DFT results

Th2PaS3 in P-3m1 by r2SCAN meta-GGA => volume per atom 22.6 Å³/atom
monoclinic Ca₄IrIn in C2/c, monoclinic by r2SCAN meta-GGA => density of states at the Fermi level with spin-orbit coupling 0.40 per eV per atom
WC-type CrC in P6̄m2, hexagonal by r2SCAN meta-GGA => shear elastic modulus 256 GPa, modulus of elasticity in tension 622 GPa, Poisson's ratio σ 0.21, mass density 6.49 g/cm³, bulk modulus under hydrostatic loading 358 GPa, universal elastic anisotropy (AU) 0.16
BaMgAg2Ga in Imm2 by r2SCAN meta-GGA => N(EF) 0.55 per eV per atom
Ba5P9 in Fdd2 by r²SCAN+rVV10 => interband contribution to ε2 at 0.5 eV 7.5, interband contribution to ε2 at 0.75 eV 2.2, interband contribution to ε2 at 1 eV 0.97, interband contribution to ε2 at 1.25 eV 3.1, interband contribution to ε2 at 1.5 eV 5.0, interband contribution to ε2 at 2 eV 3.2
hexagonal Hf₃Ti in P6₃/mmc, hexagonal by r2SCAN meta-GGA => reflectance trough wavelength 700 nm, reflectivity at the dip 54 %
trigonal Bi₂Se in P3̄m1, trigonal by r²SCAN+rVV10 => N_6s(EF) of Bi in states/(eV·Bi atom) 0.048, N_6p(EF) of Bi in states/(eV·Bi atom) 0.46, N_4p(EF) of Se in states/(eV·Se atom) 0.35
orthorhombic La₄FeSb₂S₁₀ in Pbcm, orthorhombic by r2SCAN meta-GGA => average spin moment per Fe atom including induced moments 4 Bohr magnetons
monoclinic Sr₂SnIrO₆ in P2₁/c, monoclinic by r2SCAN meta-GGA => nearest-neighbour Ir–O distance 2.00 angstrom, nearest-neighbour Sn–O distance 2.04 angstrom, nearest-neighbour Sr–O distance 2.49 angstrom
tetragonal BaScS₂F in P4/mmm, tetragonal by r2SCAN meta-GGA => 5p orbital population per Ba atom (occupied states) 6.0, occupied Ba 5p band center relative to the valence band maximum -12.20 eV, 3d orbital population per Sc atom (occupied states) 1.4, occupied Sc 3d band center relative to the valence band maximum -3.31 eV, 3p orbital population per S atom (occupied states) 5.1, occupied S 3p band center relative to the valence band maximum -1.79 eV
tetragonal Ru₂NbSn in I4/mmm, tetragonal by r2SCAN meta-GGA => ħω_p (intraband, unscreened) 3.42 eV, lowest bare plasma energy over all polarisations 2.37 eV, energy of the lowest-lying plasmon 15.48 eV, total solar absorptance of an opaque surface 49 %, luminous transmittance of a 10 nm thick film 13 %, bandwidth of hyperbolic dispersion 0.00 eV
rhombohedral Cs₂MgZnCl₆ in R3̄m, rhombohedral by r²SCAN+rVV10 shifted to the HSE06 gap => refractive index perpendicular to the c axis at 589 nm 1.77, refractive index along the c axis at 589 nm 1.78
orthorhombic Ni₅RhGa₂ in Pbam, orthorhombic by r2SCAN meta-GGA => ρλ product along the least favorable axis 14.5 ×10⁻¹⁶ Ω m², charge-current spin polarization Pj 18 %
triclinic C₆H₁₁NO₂ in P1̄, triclinic by r²SCAN+rVV10 => band-gap shift per unit pressure -15.4 meV/GPa, calculated bandgap volume deformation potential αV 0.22 eV, calculated change in the smallest direct energy gap per unit volumetric strain 0.60 eV, bulk modulus under hydrostatic loading 14.0 GPa
trigonal LiInPaBr₆ in P3̄1c, trigonal by r²SCAN+rVV10 => calculated smallest direct band-gap energy Eg,dir 1.23 eV, calculated band-gap energy (incl. SOC) 0.95 eV
triclinic Sr₃Ga₃N₅ in P1̄, triclinic by r²SCAN + spin-orbit coupling => valence-band spin splitting 0.00 meV, linear spin-splitting coefficient for holes 0.00 eV Å, conduction-electron spin splitting 0.00 meV, spin-splitting coefficient αCB 0.00 eV Å
cubic Cs₂SrCaI₆ in Fm3̄m, cubic by r²SCAN+rVV10 => highest NQR transition frequency for I 49.4 MHz
tetragonal MgAu₆Ge in I4/mmm, tetragonal by r2SCAN meta-GGA (remark: elastically unstable) => mass density 14.9 g/cm³
cubic Ir₂FeAl in Fm3̄m, cubic by r2SCAN meta-GGA => reflectance trough wavelength 410 nm, reflectivity at the dip 52 %
triclinic Fe₁₀O₁₁F₉ in P1, triclinic by r²SCAN+U => effective mass of electrons 0.83 m0
monoclinic CoPd₂F₉ in C2, monoclinic by r²SCAN+U => effective electron mass at 17° to the [101] direction 0.84 m0, electron mass parallel to the b-axis 1.7 m0, effective electron mass at 7° to the [101̄] direction 20 m0
rhombohedral CdZn₃Al₈S₁₆ in R3m, rhombohedral by r2SCAN meta-GGA => Vzz at the Cd nucleus 0.123 ×10²¹ V/m², quadrupole asymmetry parameter for cadmium 0.00
orthorhombic LaFe₂Ga in Pmma, orthorhombic by r2SCAN meta-GGA => Vzz at the La nucleus 2.46 ×10²¹ V/m², quadrupole asymmetry parameter for lanthanum 0.34, magnitude of the La quadrupole coupling constant 12.2 MHz, highest NQR transition frequency for La 2.59 MHz, Vzz at the Ga nucleus 3.62 ×10²¹ V/m², quadrupole asymmetry parameter for gallium 0.47
Ga2SeS2 in Cc by HSE06 hybrid DFT => calculated smallest direct band-gap energy Eg,dir 2.72 eV, calculated band-gap energy (incl. SOC) 2.71 eV